Calculated properties

lithium titanium oxide LiTi₂O₄ in P2/m | r2SCAN+U (remark: the magnetic order is undecided) | maximum local magnetic moment: 0.61 μ_B | μ_0M: 0.00 T | magnetic energy difference ΔE = E_other − E_FM (lowest-energy other order): 0.0 meV per magnetic atom
NiS₂O₆F₂ in P3̄ | r2SCAN+U+rVV10 (remark: the magnetic order is undecided) | maximum local magnetic moment: 1.75 μ_B | μ_0M: 0.17 T | magnetic energy difference ΔE = E_other − E_FM (lowest-energy other order): 0.0 meV per magnetic atom
Ho₄In₃ intermetallic in R3̄ | r2SCAN+rVV10 (remark: 4f moments left out) | maximum local magnetic moment: 0.36 μ_B | μ_0M: 0.00 T | abs(P(E_F)): 0.00 % | magnetic energy difference ΔE = E_other − E_FM (lowest-energy other order): -27 meV per magnetic atom
Np3Si5 in P-62m | r2SCAN meta-GGA | maximum local magnetic moment: 3.52 μ_B | μ_0M: 0.00 T | abs(P(E_F)): 0.00 % | magnetic energy difference ΔE = E_other − E_FM (lowest-energy other order): -32 meV per magnetic atom
calcium molybdenum oxide CaMo₂O₄ in Fd3̄m | r2SCAN+U | maximum local magnetic moment: 1.77 μ_B | μ_0M: 0.00 T | magnetic energy difference ΔE = E_other − E_FM (lowest-energy other order): -81 meV per magnetic atom
CaFeSi₂O₆ in C2/c | HSE06 hybrid DFT | maximum local magnetic moment: 3.49 μ_B | μ_0M: 0.00 T | magnetic energy difference ΔE = E_other − E_FM (lowest-energy other order): -2 meV per magnetic atom
Mo₄Cr intermetallic in I4/m | r2SCAN meta-GGA | maximum local magnetic moment: 1.53 μ_B | μ_0M: 0.00 T | abs(P(E_F)): 0.00 % | magnetic energy difference ΔE = E_other − E_FM (lowest-energy other order): -65 meV per magnetic atom
SrY7Mo8F48 in P-1 | r2SCAN+U (remark: the magnetic order is undecided) | maximum local magnetic moment: 1.75 μ_B | μ_0M: 0.11 T | abs(P(E_F)): 100 % | magnetic energy difference ΔE = E_other − E_FM (lowest-energy other order): -1 meV per magnetic atom